MgAl4 (space group C2/m), (001) surface, 6.2 Å film by AM05 => work function 4.04 eV
HfZrSe₂Te₂ (space group Pm), 2D sheet, 1 ML by rev-vdW-DF2 => work function 4.93 eV